{"formula": "P-6m2 WC(10-10) on Pm-3n Nb3Te(110)", "xc": "r2SCAN+rVV10", "work of separation [J m-2]": 4.94, "shortest distance across the interface [angstrom]": 1.99, "contact potential difference Φ(WC) − Φ(Nb₃Te) [eV]": 1.70}
{"formula": "NiAs on F-terminated diamond(100)", "xc": "r2SCAN meta-GGA", "specific interfacial energy [J m-2]": -3.37}
{"formula": "I4/mmm Ca4P2O(001) on Pnma Ca2Sn(100)", "xc": "r2SCAN+rVV10 with HSE06 band edges", "valence band lineup (Ca₄P₂O measured from Ca₂Sn) [eV]": -1.28, "conduction band lineup (Ca₄P₂O measured from Ca₂Sn) [eV]": 0.38}
{"formula": "cubic Mg₃NF₃(100)/rhombohedral TlSbTe₂(101̄4)", "xc": "r2SCAN+rVV10", "work of separation [J m-2]": 0.48, "shortest distance across the interface [angstrom]": 2.19, "interfacial dipole [eV]": -1.02}
{"formula": "O in an interstitial site at the interface between TiGe₂(010) and the Ge(001) substrate", "case": "1.24×10¹⁴ per cm²", "xc": "r2SCAN meta-GGA", "remark": "another sort of site lies lower; the Fermi level reaches a band edge; an idealized interface; this method failed its lab check", "electron Schottky barrier height [eV]": 0.39, "φB,p [eV]": -0.04}
{"formula": "LaZn₅ on 4H-SiC(0001)", "xc": "r2SCAN with HSE06 band edges", "remark": "this method failed its lab check", "electron injection barrier [eV]": 1.14, "hole injection barrier [eV]": 2.00}
{"formula": "Sn replacing Ge or Si at the interface of SiO₂ grown on Si₀.₅Ge₀.₅(001)", "case": "1.62×10¹⁴ per cm²", "xc": "r2SCAN meta-GGA", "remark": "energies inside the oxide are probably several eV too high; an idealized interface; this method failed its lab check", "relative energy when substituting for Si in the first Si₀.₅Ge₀.₅ atomic layer (main interface site = 0) [eV]": 1.56, "energy for O-site substitution in the SiO₂ interior with respect to the main interfacial site [eV]": 2.63, "energy for Si-site substitution in the SiO₂ interior with respect to the main interfacial site [eV]": 4.55}
{"formula": "tetragonal AgInSe₂(110)/tetragonal InGaAs₂(100) [zincblende (110)] junction", "xc": "HSE06 hybrid DFT", "remark": "not checked against measurements", "valence band lineup (AgInSe₂ measured from InGaAs₂) [eV]": -0.60, "conduction band lineup (AgInSe₂ measured from InGaAs₂) [eV]": -0.30}
{"formula": "MgAg on AlN(101̄0)", "xc": "r2SCAN meta-GGA", "specific interfacial energy [J m-2]": 1.59}
{"formula": "triclinic HfZrO₄(001)/tetragonal WSi₂(001)", "xc": "r2SCAN+rVV10", "remark": "this method missed its lab check", "optical dielectric constant of the film along the surface normal": 4.52}
{"formula": "I4/mmm Sr2TiO4(110) on P21/c La2SiO5(100)", "xc": "r2SCAN+rVV10", "work of separation [J m-2]": 1.23, "shortest distance across the interface [angstrom]": 2.00, "interfacial dipole [eV]": 1.22}
{"formula": "AlₓGa₁₋ₓSb (x = 0.6875)/InAs interface, pseudomorphic on GaSb(001)", "xc": "HSE06 + spin-orbit coupling", "conduction band lineup (InAs measured from Al₀.₆₈₇₅Ga₀.₃₁₂₅Sb) [eV]": -1.400, "valence band lineup (Al₀.₆₈₇₅Ga₀.₃₁₂₅Sb measured from InAs) [eV]": 0.327, "calculated bandgap of Al₀.₆₈₇₅Ga₀.₃₁₂₅Sb [eV]": 1.335, "calculated bandgap of InAs [eV]": 0.263}
{"formula": "P63/mcm Sc5Si3(10-10) on I-42d CuAlS2(101)", "xc": "r2SCAN+rVV10 with HSE06 band edges", "remark": "this method failed a lab check: a barrier's change between two metals on one substrate", "electron injection barrier [eV]": 1.29, "hole injection barrier [eV]": 1.85}
{"formula": "body-centered cubic Mo(110)/SnSe(010) [Cmcm]", "xc": "r2SCAN+rVV10", "remark": "this method failed a lab check: work of separation", "work of separation [J m-2]": 2.39}
{"formula": "orthorhombic GeS(100)/cubic InAs(110) junction", "xc": "r2SCAN+rVV10 with HSE06 band edges", "valence band lineup (GeS measured from InAs) [eV]": 0.04, "conduction band lineup (GeS measured from InAs) [eV]": 1.44}
{"formula": "Cu as an interstitial at the interface of CoSi2(001) on Si(001), sevenfold", "case": "0.84×10¹⁴ per cm²", "xc": "r2SCAN meta-GGA", "remark": "another sort of site lies lower; an idealized interface; this method failed its lab check", "ΔSBH for electrons (doped − undoped) [eV]": 0.00}
{"formula": "high-temperature BaSiO₃(001)/TiO₂(101) [P4₂/mnm] junction", "xc": "r2SCAN+rVV10 with HSE06 band edges", "valence band lineup (BaSiO₃ measured from TiO₂) [eV]": -1.62, "conduction band lineup (BaSiO₃ measured from TiO₂) [eV]": 1.47}
{"formula": "hexagonal LaGa₂(101̄1)/rhombohedral double perovskite Ba₂BiSbO₆(112̄0) stack", "xc": "r2SCAN+rVV10 with HSE06 band edges", "remark": "this method failed a lab check: a barrier's change between two metals on one substrate", "electron injection barrier [eV]": 1.29, "hole injection barrier [eV]": 1.41}
{"formula": "P-3m1 TiSe2(0001) on F-43m ZnS(110)", "xc": "r2SCAN+rVV10", "shortest distance across the interface [angstrom]": 3.45, "interfacial dipole [eV]": 0.03}
{"formula": "C49 ZrSi₂(001)/cubic C(110)", "xc": "r2SCAN+rVV10", "shortest distance across the interface [angstrom]": 1.91}
{"formula": "Na(110) on BaO(001) (rock salt structure)", "xc": "r2SCAN+rVV10", "film–substrate separation [angstrom]": 3.22}
{"formula": "Co(0001) on orthorhombic perovskite-structured YAlO₃(001)", "xc": "r2SCAN+rVV10 with HSE06 band edges", "electron injection barrier [eV]": 3.31}
{"formula": "ZrCu₅ on AlGaAs₂(001)", "xc": "r2SCAN with HSE06 band edges", "remark": "this method failed its lab check", "electron injection barrier [eV]": 0.71, "hole injection barrier [eV]": 1.03}
{"formula": "Bi(0001) on Mo-ended Mo2B(001) (CuAl2 structure)", "xc": "r2SCAN+rVV10", "work of separation [J m-2]": 2.39, "work of adhesion (capped at twice the metal surface energy) [J m-2]": 0.62, "angle of contact [degrees]": 0, "film–substrate separation [angstrom]": 2.08}